DFT results

Ni₂InGa₂ (space group P3̄m1, #164) was studied in r2SCAN, where its atomic volume equals 15.1 A^3/atom.